Formula & System & Theory & Remark & Core-level O 1s binding-energy shift (relative to its element's mean in the defect-free film) [eV] \\
\hline
amorphous In-Zn-O with In:Zn = 2:1 & O atom (neighbours In at 2.07 Å (which has 5 O), In at 2.10 Å (5 O), In at 2.13 Å (5 O); 2.63 Å from the defect) at an O vacancy (charge 0; the missing O was bonded to 3 In and 1 Zn; nearest metals In at 1.6 Å, In at 2.1 Å, In at 2.4 Å, Zn at 2.7 Å and In at 3.7 Å) & LAK ΔSCF on r²SCAN geometries & not checked against measurements; a learned potential made the glass; it may ionize in a larger cell & -0.20 \\